Simulation summary

Within HSE06 ΔSCF on r2SCAN+rVV10 geometries, an F atom (bonded to 3 In of the surface) of reacted WF6 (split into F5W (on In and O) and F (on In)) on C-type (bixbyite) In₂O₃(111) without adsorbates (surface coverage 0.56 nm⁻²) (remark: not checked against measurements; other products may be lower) is found to have a core-level F 1s binding-energy shift (relative to F bonded to W in gaseous WF6) of -3.94 eV. Within PBEsol ΔSCF on r2SCAN geometries, F on O's site next to Si on Zr's site in monoclinic ZrO2 in P21/c (charge -1, on the O site with 4 Zr at 2.15 to 2.27 Å, atom: F with 3 Zr at 2.19 to 2.29 Å, 3 O at 2.44 to 2.59 Å and 1 Si at 2.71 Å, part of the defect) (remark: such values missed their lab check, which had only other elements) is found to have a core-level F 1s binding-energy shift (relative to F on O's site at charge +1) of -0.76 eV. An F atom (bonded to 2 Zn of the surface) of the adsorbed product of the step WF6 → WF5* + F* on clean wz-ZnO(10-10) surface (surface coverage 0.75 nm⁻²) was studied in HSE06 ΔSCF on r2SCAN+rVV10 geometries (remark: not checked against measurements; the product may have lower forms), where its core-level F 1s binding-energy shift (relative to F bonded to W in gaseous WF6) equals -4.58 eV. An F atom (in F6Mo; bonded to Mo, and to Ga of the surface; one of 2 alike) of reacted MoF6 (turned into F6MoO (with O from the slab, on Ga)) on GaN(0001) surface with 3/4 of the topmost Ga atoms terminated by OH and the remaining 1/4 by H₂O (surface coverage 0.95 nm⁻²) was studied in r2SCAN ΔSCF on r2SCAN+rVV10 geometries (remark: not checked against measurements; the slab has an unscreened polarization field; the surface is metastable, as it has a lower form; other products may be lower), where its core-level F 1s binding-energy shift (relative to F bonded to Mo in gaseous MoF6) equals -3.17 eV, its initial-state part of the F 1s shift (relative to F bonded to Mo in gaseous MoF6) equals -1.87 eV and its final-state (screening) part of the F 1s shift (relative to F bonded to Mo in gaseous MoF6) equals -1.30 eV. Within HSE06 ΔSCF on r2SCAN+rVV10 geometries, an F atom (in F2N; bonded to N; accepting an H bond from O; one of 2 alike) of reacted NF3 (split into F2N (on Ge) and F (on Si)) on dimerized (100) face of Si₀.₅Ge₀.₅, each dimer carrying OH on its silicon atom and H on its germanium atom, with the OH groups zigzagging from side to side along the row (surface coverage 0.82 nm⁻²) (remark: not checked against measurements; one random arrangement of the alloy; other products may be lower; less sure, as electrons probably drifted into a level that the hole pulls down) is found to have a core-level F 1s binding-energy shift (relative to F bonded to N in gaseous NF3) of -4.53 eV. Within HSE06 ΔSCF on r2SCAN+rVV10 geometries, an F atom (bonded to Hf of the surface) of reacted NF3 (split into FNO (with O from the slab, with no bond to the surface) and 2 × F (on Hf)) on hydroxylated monoclinic HfO₂(-111) slab carrying 2.3 terminal OH groups, 2.3 bridging OH groups and 2.3 H₂O molecules per square nanometer of surface (surface coverage 0.76 nm⁻²) (remark: not checked against measurements; other products may be lower) is found to have a core-level F 1s binding-energy shift (relative to F bonded to N in gaseous NF3) of -6.35 eV. Within HSE06 ΔSCF on r2SCAN geometries, a carbon–fluorine defect pair (C_Si–F_C) in 4H-carborundum (4H polytype, charge -1, on the C site with 4 Si at 1.88 to 1.90 Å and the Si site with 4 C at 1.89 to 1.90 Å, atom: F with 1 Si at 1.62 Å, part of the defect) (remark: such values missed their lab check, which had only other elements) is found to have a core-level F 1s binding-energy shift (relative to F on C's site at charge +1) of -2.19 eV. Within RPBE ΔSCF on r2SCAN+rVV10 geometries, an F atom (bonded to C; one of 3 alike) of intact adsorbed hexafluorobutadiene on bare W(110) slab (surface coverage 0.88 nm⁻²) (remark: not checked against measurements; at best metastable, as a reacted form is lower) is found to have a core-level F 1s binding-energy shift (relative to F bonded to C in gaseous C4F6, a mean over 3 such atoms, after adding the adsorbate-free surface's work function) of -3.65 eV. A fluorine–vacancy defect pair (F_O–V_Ge) in α-quartz germanium(IV) oxide (charge -3, atom: F with 1 Ge at 1.72 Å, part of the defect) was studied in PBEsol ΔSCF on r2SCAN geometries (remark: such values missed their lab check, which had only other elements; an unsure alignment), where its core-level F 1s binding-energy shift (relative to F on O's site at charge +1) equals -3.78 eV. Within HSE06 ΔSCF on r2SCAN+rVV10 geometries, an F atom (in CF2; bonded to C; one of 2 alike) of reacted CF2 (turned into CClF2 (with Cl from the slab, on Si)) on Cl-terminated Si(111) (one Cl per top-layer Si atom) (surface coverage 0.87 nm⁻²) (remark: not checked against measurements; other products may be lower) is found to have a core-level F 1s binding-energy shift (relative to F bonded to C in gaseous CF2) of -3.45 eV. An F atom (bonded to C; one of 6 alike) of intact adsorbed hexafluoroacetylacetone (enol) on bare Pt(111) slab (surface coverage 0.94 nm⁻²) was studied in PBEsol ΔSCF on r2SCAN+rVV10 geometries (remark: not checked against measurements), where its core-level F 1s binding-energy shift (relative to F bonded to C in gaseous Hhfac, a mean over 6 such atoms, after adding the adsorbate-free surface's work function) equals -1.86 eV.